- NiPtSi₂ (nickel platinum silicide) (Pmn2₁): optB86b-vdW (remark: doubtful: it includes the strain energy of another functional's geometry) alloy formation enthalpy from the Pnma parent compounds NiSi and PtSi 12.94 meV per atom